Computed values

PtNaRbC6N6 (space group P312) by PBEsol => static ε_r 4
CsRbH2Br2Cl2 (space group C2) by PBEsol => static ε_r 7
Al2GaSc3N6 (space group Cm) by PBEsol => static ε_r 14
AlBaLiF6 (space group P312) by PBEsol => static ε_r 8
CdLiKO2 (space group C2/m) by PBEsol => static ε_r 9
CuKRbAs (space group Ama2) by PBEsol (remark: doubtful) => static ε_r 12
AlGa2B5N8 (space group R3m) by r2SCAN+D3(BJ) => static ε_r 10
VBi2SbO8 (space group I-4) by PBEsol => static ε_r 42
AgKF6 (space group R-3m) by PBEsol => static ε_r 6
Al3ScAs4S16 (space group I-4) by PBEsol => static ε_r 9
Sr3SSe2 (space group Immm) by PBEsol => static ε_r 12
lithium metathioborate (space group I-42d) by PBEsol => static ε_r 8
thorium titanate (space group C2/m) by r²SCAN => static ε_r 31
Li4Ta7Nb5O32 (space group P1) by PBEsol => static ε_r 31
AlMgZnSbO6 (space group R3) by PBEsol => static ε_r 13
PdKCsH6 (space group F-43m) by PBEsol => static ε_r 7
Ca3BaSb2O (space group I4mm) by PBEsol (remark: doubtful: two programs disagree under PBEsol) => static ε_r 19
RbCs3Br4F4 (space group Amm2) by PBEsol => static ε_r 10
ordered LiBr0.5I0.5 (space group I-42d) by PBEsol => static ε_r 5
Zn12Si5GeO24 (space group P1) by PBEsol => static ε_r 8
Al2B5N7 (space group C2) by PBEsol => static ε_r 9
barium yttrium oxide (space group Fd-3m) by PBEsol => static ε_r 16
ZrZn2F8 (space group C2/m) by PBEsol => static ε_r 11
ordered Na0.75Li0.25S (space group C222) by PBEsol => static ε_r 6
ordered ZnTe0.5Se0.5 (space group Pmc2_1) by PBEsol (remark: doubtful) => static ε_r 11
CdZn4Se4Te (space group I-4m2) by PBEsol (remark: doubtful) => static ε_r 11
rock-salt NaBr (space group Fm-3m) by PBEsol => static ε_r 7; vs experimental value: static permittivity = 6
RbKCl2 (space group Fm-3m) by PBEsol => static ε_r 8
Sr3Ga2O6 (space group I4/mmm) by PBEsol => static ε_r 17
CaGaBSnO6 (space group R3) by r²SCAN => static ε_r 11
PdCs2Se2 (space group Pbam) by PBEsol => static ε_r 11
Bi2CuRb2Cs3 (space group R-3m) by PBEsol (remark: doubtful) => static ε_r 15